v2-sregTM predicts that MgAg<sub>2</sub>TeSe<sub>4</sub> (Imma, orthorhombic) has a density of states within about 0.4 eV of the Fermi energy of 0.309 states/eV per atom.

r2SCAN meta-GGA gives a neutral Bi self-interstitial (Bi<sub>i</sub>) in Au<sub>3</sub>InSnBi intermetallic (R3, rhombohedral) (supercell of 24 atoms) (remark: doubtful: the cells may differ in a second way, such as a distortion that only some of them made, so their differences needn't come from the stated change) a density of states within about 0.4 eV of the Fermi energy of 0.378 states/eV per atom.